formula & system & theory & remark & highest harmonic wavenumber of H [cm-1] & Bader charge of H [e] \\
\hline
an O vacancy holding one H in amorphous InGaZnO4 of low density (5.53 g/cm³) & charge -1, with H bonded to Ga at 1.58 Å, and 2.50 Å from the nearest O & DFT (r2SCAN) & a learned potential made the glass; this method's wavenumbers just missed their lab check & 1820 & -0.45 \\